Calculations on trigonal Ac₄IrCSeI (P3m1) with r²SCAN yield a bulk modulus of 48 GPa. Calculations on AlSi8As (R3m) with r²SCAN yield a volume of 20.8 Å³ per atom. With r²SCANh, we obtain for CaHgO2 (R-3m) an electronic permittivity of 3.74, a lowest optical vibration at Γ of 121 cm⁻¹ and a highest vibration at Γ, with the longitudinal shift of 751 cm⁻¹. With r²SCAN+U, we obtain for monoclinic Mo₂Si₂O₇ (C2/m) a largest atomic moment of 1.77 μB, a magnetisation of 0.00 T and a lead of parallel spins over the best other order of -11 meV per magnetic atom. Calculations on Mg3VS4 (Pm-3m) with r²SCAN yield an energy of formation of -1.55 eV per atom. With r²SCAN, we obtain for In4Ge4Si4AsP3 (P21) an electronic permittivity by r2SCAN of 12.14. With r²SCAN, we obtain for rhombohedral NiRhO₃ (R-3) a largest atomic moment of 1.65 μB and a magnetisation of 0.69 T. Calculations on monoclinic PbSiF₆ (C2/c) with r²SCAN+rVV10 yield a volume of 12.0 Å³ per atom. With r²SCAN, for the best-conducting or the mean polarisation, we obtain for KZn2O2 (I4/mmm) a photon energy at which transitions between bands give an ε2 of 1 for the best-conducting or the mean polarisation of 4.55 eV and an energy of the lowest plasmon for the best-conducting or the mean polarisation of 2.04 eV. With a photodiode's simulation (drift-diffusion, with HSE06's gap and carriers and r²SCAN's spectrum), we obtain for tetragonal HgAl₂SiSb₄ (I-4) (wavelength: 940, thickness: 600, diameter: 5, bias: 1.2, gap: HSE06, bands: hse06) a photodiode bandwidth of 56.77 GHz, a quantum efficiency at 940 nm of 96 %, a bandwidth-efficiency product of 54.65 GHz and a saturation current density of 15842.2 A/cm². Calculations on the rhombohedral ordered KNaSnSbI₀.₅Br₀.₅ (0001) surface (R3m) with r²SCAN+rVV10 yield a surface energy of 0.42 J/m². Calculations on Ag4Hf3S8 (P4332) with r²SCAN yield a net moment of 0.00 μB per atom.